DFT results

Within rev-vdW-DF2 with spin-orbit coupling, a bilayer of SnSSe (S-Sn-Se from the bottom) on GaSe in AbbA CbA stacking (sites lettered from the bottom, anions in capitals, strained to a common lattice) (remark: not checked against measurements) is found to have an energy of the top of the valence band measured from the vacuum level on the upper side, at 0.21 of the distance from Γ to K of -5.702 eV, a VBM weight on layer 1 from the bottom of 86 %, a VBM weight on layer 2 from the bottom of 14 %, a CB edge position (M point) vs. top vacuum level of -5.316 eV, a contribution of layer 1 from the bottom to the conduction band minimum of 5 % and a contribution of layer 2 from the bottom to the conduction band minimum of 95 %.